Within DFT-r2SCAN, a (10-14) slab of rhenium cobalt silicide Re3CoSi4 in R3 (spin-unpolarized) is found to have a surface formation energy of 2.49 J/m².
Within DFT-r2SCAN, a (0001) slab of hafnium mercury thallium nitride Hf4Hg3TlN2 in P-3m1 is found to have a surface formation energy of 0.75 J/m².
The (11-23) surface of Lu2CuAl3 in R-3m was studied in DFT-r2SCAN, where its surface formation energy equals 1.48 J/m².
The (110) surface of Cu17S8 in P2 was studied in DFT-r2SCAN, where its surface formation energy equals 0.28 J/m².